We ran r2SCAN on an Al_Zr-C_O pair in HfZrO4 (No. 7) (chemically ordered alloy, most stable configuration at every charge state) (remark: the supercell may bias an open shell's anisotropy; not checked against measurements) and found that its strain derivative of the formation energy in charge state 0 under tensile biaxial strain in the (001) plane is 13 meV/% and its strain derivative of the defect formation energy under uniaxial tension along [100], charge state 0 is 35 meV/%.
We ran r2SCAN on Ru_Al in corundum (Al2O3) (ground-state configuration in each charge state) (remark: the supercell may bias an open shell's anisotropy; not checked against measurements) and found that its ∂E^f/∂ε_biax, (001) plane, tensile ε > 0, q = +1, E_F = VBM is -75 meV/%, its strain sensitivity of the defect formation energy under [100] uniaxial tensile stress, signed minimum over orientations (q = +1, Fermi level at VBM) is -38 meV/% and its max. dE_f/dε over orientations (uniaxial stress ∥ [100], tensile ε > 0, q = +1, E_F = E_VBM) is -13 meV/%.